Computed values

At the r2SCAN+SOC level, holes in the valence band of terlinguaite (ClHg2O) shows a Seebeck coefficient at 300 K (doping 1e+18 per cm³) of 615 μV/K, a Seebeck coefficient at 300 K (doping 1e+19 per cm³) of 418 μV/K, a Seebeck coefficient at 300 K (doping 1e+20 per cm³) of 233 μV/K and a Seebeck coefficient at 300 K (doping 1e+21 per cm³) of 90 μV/K. At the HSE06+SOC level, holes in stannite Cu2ZnSiS4 [I-42m] shows a Seebeck coefficient at 300 K (doping 1e+18 per cm³) of 553 μV/K, a Seebeck coefficient at 300 K (doping 1e+19 per cm³) of 356 μV/K, a Seebeck coefficient at 300 K (doping 1e+20 per cm³) of 175 μV/K and a Seebeck coefficient at 300 K (doping 1e+21 per cm³) of 80 μV/K. At the r2SCAN+SOC level, holes in TlH5P2O8 [C2/c] (remark: The holes are so heavy that they may hop rather than move in bands, which the calculation assumes) shows a Seebeck coefficient at 300 K (doping 1e+18 per cm³) of 694 μV/K, a Seebeck coefficient at 300 K (doping 1e+19 per cm³) of 496 μV/K, a Seebeck coefficient at 300 K (doping 1e+20 per cm³) of 302 μV/K and a Seebeck coefficient at 300 K (doping 1e+21 per cm³) of 137 μV/K. At the r2SCAN+SOC level, holes in CdGa4Sb4S [R3m] (remark: The undoped crystal's own electrons and holes change the coefficient by 10 μV/K or more up to 10¹⁸ per cm³ at 600 K and up to 10¹⁹ at 900 K, and the second set's often at heavier doping and lower temperature too. Those values, of which some even have their sign reversed, hang on the gap, and on giving electrons and holes the same relaxation time. r2SCAN usually makes a gap too narrow. HSE06 gives these bands a gap of 0.55 eV) shows a Seebeck coefficient at 300 K (doping 1e+18 per cm³) of 297 μV/K, a Seebeck coefficient at 300 K (doping 1e+19 per cm³) of 118 μV/K and a Seebeck coefficient at 300 K (doping 1e+20 per cm³) of 35 μV/K. According to r2SCAN+SOC, holes in the valence band of BaO3Zr [No. 140] has a Seebeck coefficient at 300 K (doping 1e+18 per cm³) of 747 μV/K, a Seebeck coefficient at 300 K (doping 1e+19 per cm³) of 549 μV/K, a Seebeck coefficient at 300 K (doping 1e+20 per cm³) of 352 μV/K and a Seebeck coefficient at 300 K (doping 1e+21 per cm³) of 164 μV/K. At the HSE06+SOC level, holes in the valence band of B4LaO12Y3 [No. 155] shows a Seebeck coefficient at 300 K (doping 1e+18 per cm³) of 582 μV/K, a Seebeck coefficient at 300 K (doping 1e+19 per cm³) of 385 μV/K, a Seebeck coefficient at 300 K (doping 1e+20 per cm³) of 199 μV/K and a Seebeck coefficient at 300 K (doping 1e+21 per cm³) of 74 μV/K. According to HSE06+SOC, CB electrons in AsHgSb [No. 160] has a Seebeck coefficient at 300 K (doping 1e+18 per cm³) of -18 μV/K, a Seebeck coefficient at 300 K (doping 1e+19 per cm³) of -18 μV/K, a Seebeck coefficient at 300 K (doping 1e+20 per cm³) of -18 μV/K and a Seebeck coefficient at 300 K (doping 1e+21 per cm³) of -21 μV/K. At the r2SCAN+SOC level, CB electrons in InO5SrTa [No. 15] shows a Seebeck coefficient at 300 K (doping 1e+18 per cm³) of -398 μV/K, a Seebeck coefficient at 300 K (doping 1e+19 per cm³) of -209 μV/K and a Seebeck coefficient at 300 K (doping 1e+20 per cm³) of -67 μV/K. At the HSE06+SOC level, holes in the valence band of AgCaO4V [No. 62] shows a Seebeck coefficient at 300 K (doping 1e+18 per cm³) of 687 μV/K, a Seebeck coefficient at 300 K (doping 1e+19 per cm³) of 489 μV/K, a Seebeck coefficient at 300 K (doping 1e+20 per cm³) of 297 μV/K and a Seebeck coefficient at 300 K (doping 1e+21 per cm³) of 134 μV/K. At the HSE06+SOC level, holes in the valence band of SSn [No. 63] shows a Seebeck coefficient at 300 K (doping 1e+18 per cm³) of 600 μV/K, a Seebeck coefficient at 300 K (doping 1e+19 per cm³) of 402 μV/K, a Seebeck coefficient at 300 K (doping 1e+20 per cm³) of 205 μV/K and a Seebeck coefficient at 300 K (doping 1e+21 per cm³) of 47 μV/K. According to HSE06+SOC, electrons in Ba4Zn3F14 [P-62m] has a Seebeck coefficient at 300 K (doping 1e+18 per cm³) of -419 μV/K, a Seebeck coefficient at 300 K (doping 1e+19 per cm³) of -227 μV/K and a Seebeck coefficient at 300 K (doping 1e+20 per cm³) of -77 μV/K. According to HSE06+SOC, CB electrons in Li2Sb [No. 190] has a Seebeck coefficient at 300 K (doping 1e+18 per cm³) of 8 μV/K, a Seebeck coefficient at 300 K (doping 1e+19 per cm³) of 8 μV/K, a Seebeck coefficient at 300 K (doping 1e+20 per cm³) of 11 μV/K and a Seebeck coefficient at 300 K (doping 1e+21 per cm³) of 19 μV/K.